First-principles data

Pb₃STeSe (space group Cmcm, no. 63) by optB86b-vdW (remark: doubtful: the cell and its end members may not have kept one structure) → alloy formation enthalpy from the I4/mmm parent compounds Pb₃SSe₂ and Pb₃STe₂ 15.03 meV/atom
Pb6S2TeSe3 (space group Amm2) by HSE06 (remark: doubtful: the cell and its end members may not have kept one structure) → alloy formation enthalpy from the I4/mmm parent compounds Pb₃SSe₂ and Pb₃STe₂ 12.51 meV/atom